crystal & space group & functional & mean distance from Zr to its 7 nearest neighbours [Å] \\
\hline
triclinic ordered Hf0.75Zr0.25O2 & #1 & PBE & 2.177 \\